Computed values

amorphous Ga-Zn oxide (Ga:Zn = 1:2), Ga atom (neighbours O at 1.83, 1.89, 1.91, 1.92 and 2.11 Å; nearest metal Ga at 2.71 Å; 4.63 Å from the defect) at an O vacancy (charge +1; the missing O was bonded to 2 Ga and 1 Zn; nearest metals Zn at 1.4 Å, Ga at 2.1 Å, Ga at 2.5 Å, Ga at 2.7 Å and Ga at 3.3 Å); LAK on r2SCAN geometries (remark: not checked against measurements; a learned potential made the glass; the isotropic part lacks core polarization; this form is never the stable one in HSE06); isotropic hyperfine parameter for ⁶⁹Ga 35.6 MHz; smallest-magnitude principal component of the ⁶⁹Ga HFC tensor 34.6 MHz; intermediate-magnitude principal value of the ⁶⁹Ga hyperfine tensor 35.4 MHz; ⁶⁹Ga hyperfine tensor eigenvalue of greatest magnitude 36.9 MHz
amorphous GaZnO_x (Ga/Zn = 1/1), Ga atom (neighbours O at 1.82, 1.82, 1.86 and 1.91 Å; nearest metal Zn at 3.08 Å; 4.43 Å from the defect) at an O vacancy (charge +1; the missing O was bonded to 2 Ga and 1 Zn; nearest metals Ga at 1.6 Å, Ga at 2.0 Å, Zn at 2.4 Å, Zn at 3.1 Å and Zn at 3.2 Å); LAK on r2SCAN geometries (remark: not checked against measurements; a learned potential made the glass; the isotropic part lacks core polarization; this form is never the stable one in HSE06); isotropic hyperfine parameter for ⁶⁹Ga 38.5 MHz; smallest-magnitude principal component of the ⁶⁹Ga HFC tensor 35.7 MHz; intermediate-magnitude principal value of the ⁶⁹Ga hyperfine tensor 36.1 MHz; ⁶⁹Ga hyperfine tensor eigenvalue of greatest magnitude 43.5 MHz
glassy InGaZnO₄, Ga atom (neighbours O at 1.86, 1.86, 1.89 and 2.19 Å; H at 1.74 Å; nearest metal Zn at 3.03 Å; 1.74 Å from the defect) at an O vacancy holding one H (charge 0; as H on metal; the missing O was bonded to 2 In and 1 Zn; nearest metals In at 2.0 Å, In at 2.0 Å, Zn at 2.2 Å, Ga at 2.9 Å and Ga at 3.0 Å); HSE06 on r2SCAN geometries (remark: not checked against measurements; a learned potential made the glass; it may ionize in a larger cell; this method's Ga and In couplings were 30 to 70% too small in two measured radicals; the isotropic part lacks core polarization; this form is never the stable one in HSE06); isotropic hyperfine parameter for ⁶⁹Ga 67.1 MHz; smallest-magnitude principal component of the ⁶⁹Ga HFC tensor 59.4 MHz; intermediate-magnitude principal value of the ⁶⁹Ga hyperfine tensor 59.9 MHz; ⁶⁹Ga hyperfine tensor eigenvalue of greatest magnitude 82.1 MHz
amorphous GaZnO_x (Ga/Zn = 2/1), Ga atom (neighbours O at 1.83, 1.90, 2.00 and 2.00 Å; nearest metal Ga at 2.83 Å; 2.13 Å from the defect) at an O vacancy (charge +1; the missing O was bonded to 3 Ga; nearest metals Ga at 1.6 Å, Ga at 2.1 Å, Ga at 2.2 Å, Ga at 3.1 Å and Zn at 3.3 Å); LAK on r2SCAN geometries (remark: not checked against measurements; a learned potential made the glass; the isotropic part lacks core polarization; this form is never the stable one in HSE06); isotropic hyperfine parameter for ⁶⁹Ga 234 MHz; smallest-magnitude principal component of the ⁶⁹Ga HFC tensor 203 MHz; intermediate-magnitude principal value of the ⁶⁹Ga hyperfine tensor 204 MHz; ⁶⁹Ga hyperfine tensor eigenvalue of greatest magnitude 296 MHz
amorphous In-Ga-Zn oxide (In:Ga:Zn = 4:1:1), Ga atom (neighbours O at 1.82 and 1.83 Å; H at 1.72 Å; nearest metal In at 3.02 Å; 1.72 Å from the defect) with the most spin in its sphere at an O vacancy holding one H (charge 0; as H on metal; the missing O was bonded to 3 In; nearest metals Ga at 2.0 Å, In at 2.3 Å, In at 2.3 Å, In at 2.6 Å and In at 3.7 Å); LAK on r2SCAN geometries (remark: not checked against measurements; a learned potential made the glass; the structure isn't a minimum in HSE06; it may ionize in a larger cell; the isotropic part lacks core polarization; this form is never the stable one in HSE06); isotropic hyperfine parameter for ⁶⁹Ga 2194 MHz; smallest-magnitude principal component of the ⁶⁹Ga HFC tensor 2115 MHz; intermediate-magnitude principal value of the ⁶⁹Ga hyperfine tensor 2118 MHz; ⁶⁹Ga hyperfine tensor eigenvalue of greatest magnitude 2349 MHz